r²SCAN+rVV10 gives GeB<sub>2</sub>Se<sub>5</sub> (Pmmn) a computed band gap of 0.65 eV. DFT-r2SCAN predicts that K2CdSn (Cmcm) has a computed band gap of 0.17 eV.